DFT results

Q: What does optB88-vdW//r2SCAN+rVV10 give for the reaction O-H* + MoOF4 → O-MoF4(OH)* on TiN(111), with a full layer of O in the places of the next N, and H on one O in three (0.93 nm² cell) (remark: r2SCAN+rVV10 missed its lab check on barriers; crowded by its periodic images; the adsorbed molecule is an ion)?
A: The activation barrier relative to the adsorbed state is 0.45 eV.

Q: What does B3LYP-D4/C-PCM give for the intermediate in the aqueous cleavage of the Ga-N bond of Ga(OH)2(H2O)-NHGa(OH)2(H2O) (a cluster model of GaN) by HBr (3 further explicit waters, etchant at 1 mol/L, its parts already together, a path on which the metal first binds the new group; at this point: with the bond whole and a new group other than water on the metal)?
A: The d(Ga–N) for the bond to the leaving group is 1.963 angstrom, the Ga–Br bond distance (new bond) is 2.387 angstrom and the new bond–leaving group bond angle is 108 degrees.

Task: estimate the DD-PBE0 on HSE06 geometries result for an Au dopant on a Si site (Au_Si) in α-quartz silicon(IV) oxide (charge +1, spin 1, about C1 symmetry, nucleus: O with 2 Si at 1.59 to 1.63 Å, 4.06 Å from the atom with the most spin).
Answer: ¹⁷O A_iso -2.72 MHz, oxygen-17 anisotropic hyperfine constant b, defined by A∥ = a + 2b -4.39 MHz, ¹⁷O quadrupole coupling constant -4.85 MHz and net spin within the atom's Voronoi cell 0.044 electrons

Q: What does HSE06 on r2SCAN geometries give for a Zn atom (with a share of the trapped electrons; neighbours O at 1.99, 2.13 and 2.22 Å; nearest metal Zn at 2.51 Å; 2.69 Å from the defect) at interstitial H (charge -1; as a hydroxyl; nearest metals Zn at 2.5 Å, Zn at 2.6 Å, Zn at 2.7 Å, Ga at 2.8 Å and Ga at 2.8 Å) in amorphous In-Ga-Zn oxide (In:Ga:Zn = 1:3:6) (remark: such values missed their lab check; a learned potential made the glass; metals trap two of the electrons, and in HSE06 such forms are almost never as stable as charge +1)?
A: The electric quadrupole interaction constant C_Q(⁶⁷Zn) is 29.1 MHz and the EFG asymmetry parameter η is 0.66.